Computed values

The band of the Si-H stretch of SiH2 bonded to two Ge (4 modes per cell) at the reacting site before the step H* + H* → H2(g) (with both atoms from the first of two neighbouring top atoms that aren't dimerised (SiH-H and SiH-H); each site atom also has an outer H) on H-covered Ge(001)-2×1, with its top layer of Si (2.6 nm² cell) was studied in DFT (PBEsol), where its harmonic wavenumber (intensity-weighted mean) equals 2096 cm-1.
The F_O–F_i center in α-quartz SiO2 (charge 0, C1 symmetry, local vibrational mode: the highest of 2, mainly a stretch of Si-F, in a phonon gap) was studied in PBEsol at r2SCAN's lattice (remark: its lab check passed, but had no case like this), where its harmonic wavenumber equals 916 cm-1.
The band of the Si-N stretch of NH bonded to Hf and Si (2 modes per cell) at the reacting site after the step N-H* + Hf(NEtMe)4 → N-Hf(NEtMe)3* + HNEtMe on NH2/NH-terminated β-Si3N4(0001) (6.0 NH2 nm⁻², 6.0 NH nm⁻²) (1.5 nm² supercell) was studied in rev-vdW-DF2 (remark: such values missed their lab check in r2SCAN+rVV10; the product may have lower forms), where its harmonic wavenumber (intensity-weighted mean) equals 859 cm-1.
Within rev-vdW-DF2, the band of the O-H stretch of OH bonded to three In (one mode per cell) at the reacting site before the step O-H* + MoO2Cl2 → O-MoO2Cl* + HCl on hydroxylated bixbyite In2O3(111), with 3.4 bridging OH per nm² (1.8 nm² cell) (remark: such values missed their lab check in r2SCAN+rVV10) is found to have a harmonic wavenumber of 3653 cm-1.